Compound; Space group; System; Theory; Result
Ga2PSb; P3m1; -1% uniaxial strain along [1-100]; PET-OMat-S (machine-learned potential); "E(ε) − E(0) 0.590 meV atom⁻¹; stress along the uniaxial loading direction (positive for tension) -0.774 GPa"
orthorhombic germanium(II) selenide; -; -0.5% equibiaxial strain in (001); rVV10; "E(ε) − E(0) 0.146 meV atom⁻¹; avg. in-plane stress (+ = tension) -0.188 GPa"